Calculated properties

half-Heusler RhHfAs, (110) facet, 8.5 Å film
functional: r2SCAN+SOC
work function: 3.9 eV

CuAgO2 in P21/c, no. 14, (010) facet, 8.2 Å film
functional: rev-vdW-DF2
work function: 5.9 eV

BiPdMg2 in P4/mmm, no. 123, (110) facet, 9.3 Å film
functional: MS-PBEl
work function: 4.0 eV

CuAg8 in P-1, no. 2, (001) facet, 6.1 Å film
functional: r2SCAN+D3(BJ)-ATM
remark: doubtful
work function: 4.2 eV

W2Si in Fddd, no. 70, (010) facet, 6.3 Å film
functional: r2SCAN
work function: 4.3 eV

Sc4PdIn3 in P4/mmm, (110) surface, 4.6 Å film
functional: HSEsol
work function: 3.6 eV

AlTi in I41/amd, no. 141, (001) facet, 8.7 Å film
functional: MS-B86bl
work function: 4.0 eV

SmH2 in Fm-3m, (111) surface, 9.4 Å film
functional: r2SCAN
work function: 2.9 eV